First-principles data

Co1 Fe1 Ti2 (P4/mmm, no. 123); DFT (PBE); a: 4.208 angstrom; unit-cell edge length c: 2.959 angstrom
Ge1 Mn1 (P2_13, no. 198), (001) surface, film 4.7 angstroms in thickness; DFT-LDA; total magnetic moment per atom: 1.15 μB/atom